First-principles data

ZnInGaO4 (space group R3m), interstitial Mg, ordered model, charge +2, no free-carrier scattering, 1e20 defects/cm³, 300 K, relaxation-time approximation / r²SCAN + T-matrix and Boltzmann transport (remark: this method missed its lab check on dopants that give free carriers; the defect's scattering is probably a little low; the real, disordered material conducts heat much less well) / phonon mean free path (below which 50% of the heat is carried): 260 nm